Calculated properties

Crystal & Case & Theory & Remark & Result \\
\hline
α-cristobalite SiO2(101) with 4.9 single silanols per nm² & band of the O-H stretch of weakly hydrogen-bonded OH bonded to Si (the lower in wavenumber of 2 such; one mode per cell) at the reacting site before the step O-Hf(C5H5)2Cl* + H2O → O-Hf(C5H5)2(OH)* + HCl (earlier: HfCp2Cl2 binds at O-H and loses Cl as HCl), 1.6 nm² cell & r2SCAN+rVV10 & such values missed their lab check in r2SCAN+rVV10 & harmonic vibrational frequency 3674 cm⁻¹; harmonic freq. (deuterated, H → D) 2677 cm⁻¹ \\
Ru(0001), with a quarter layer of O in hcp hollows (2×2) & band of the antisymmetric deformation of CH3 bonded to Al and Ru (the higher in wavenumber of 2 such; one mode per cell) at the reacting site after the step AlMe3 → AlMe2* + Me*, 1.0 nm² cell & r2SCAN+rVV10 & such values missed their lab check in r2SCAN+rVV10; the product may have lower forms & harmonic vibrational frequency 1400 cm⁻¹; harmonic freq. (deuterated, H → D) 1020 cm⁻¹ \\
clean Si(001)-(2×1) surface & band of the bend of OH bonded to Ge (one mode per cell) at the reacting site after the step H2O(g) → OH* + H* (at neighbouring atoms of two dimers in one row (bare Ge and bare Ge)), supercell cross-section 2.4 nm² & r2SCAN+rVV10 & the product may have lower forms & harmonic vibrational frequency 912 cm⁻¹; harmonic freq. (deuterated, H → D) 682 cm⁻¹ \\
β-phase Si₃N₄ (0001) surface with areal densities of 6.0 OH/nm² and 6.0 NH/nm² & band of the umbrella of CH3 bonded to N (mixed with the antisymmetric deformation of CH3 bonded to N; 6 modes per cell) at the reacting site after the step O-H* + Hf(NMe2)4 → O-Hf(NMe2)3* + HNMe2, supercell cross-section 1.5 nm² & r2SCAN+rVV10 & such values missed their lab check in r2SCAN+rVV10; the product may have lower forms & intensity-weighted ⟨ν̃_harm⟩ 1451 cm⁻¹; harmonic freq. (deuterated, H → D) 1106 cm⁻¹ \\
clean Ir(111) & band of the umbrella of CH3 bonded to Ir (one mode per cell) at the reacting site before the step Me* → CH2* + H* (earlier: Me is adsorbed alone), supercell cross-section 1.0 nm² & r2SCAN+rVV10 & such values missed their lab check in r2SCAN+rVV10 & harmonic vibrational frequency 1201 cm⁻¹; harmonic freq. (deuterated, H → D) 913 cm⁻¹ \\
clean Mo(110) & band of the scissor of NH2 bonded to Mo and N (one mode per cell) at the reacting site after the step N2H4 → NHNH2* + H* (N2H4 dissociates at a bond to H), supercell cross-section 1.1 nm² & rev-vdW-DF2 & such values missed their lab check in r2SCAN+rVV10; the product may have lower forms & harmonic vibrational frequency 1541 cm⁻¹ \\
clean Ge(001)-(2×1) surface & band of the symmetric P-H stretch of PH2 bonded to Ge (one mode per cell) at the reacting site after the step PH3(g) → PH2* + H* (at the two atoms of one dimer (bare Ge and bare Ge)), supercell cross-section 2.6 nm² & rev-vdW-DF2 & the product may have lower forms & harmonic vibrational frequency 2249 cm⁻¹ \\